LaPd (I4₁/amd, No. 141); DFT (r2SCAN); net spin moment 0.00 Bohr magnetons per atom
K₂PdO₂ (Immm, No. 71), (001)-oriented surface; r2SCAN+rVV10; ionization energy 1.35 eV
AlN: AlN with 1 C, 1 Sc and 3 H added, and 1 Al removed, structure 23552a; our DFT code (PBEsol); E_rel (start = 0) 0.14 eV
KY₂Ga₆ (P6/mmm, No. 191), (0001)-oriented surface, same facet, different termination; DFT-PBE; surface energy per unit area 0.41 J/m2
zb-BP layer (thickness d = 14 µm, doping N = 2 × 10¹⁵ cm⁻³); PBE bands corrected to HSE06 with PBE electron-phonon scattering, in energy-diffusion and device equations; BV 650 V; critical breakdown field 0.734 MV/cm
Li2CaO2 (P-3m1); hybrid DFT (HSE06); computed Eg^dir 6.64 eV
Li₂PtCl₆ (P3̄1m, No. 162), (0001)-oriented surface; band alignment in G0W0 (on r2SCAN's bands); G0W0 ionization potential 9.32 eV; electron affinity from one-shot GW 4.67 eV
Zn PKA in GaN (ε = −2%); VASP (LDA); min. incident e⁻ energy for displacement 376 keV; vacancy–interstitial pair formation energy 8.75 eV; activation barrier for pair recombination 0.930 eV; pair relaxation volume 11.2 Å^3
Sr₂RhTaO₆ (C2/m, No. 12), Na-on-Sr substitution; the study of a defect (r2SCAN, against HSE06's band edges); defect formation energy at mid-gap under the most favorable growth conditions -0.06 eV
LuRhPd₂ (P4/mmm, No. 123); DFT (r2SCAN); volume 16.3 Å³/atom
NaLiH2 (R-3m); DFT-PBE; heat of formation -0.26 eV atom⁻¹
+0.38%-strained Si with Ga concentration 2×10¹³ cm⁻³; effective-mass theory with HSE06 parameters; rms radial extent 2.42 nm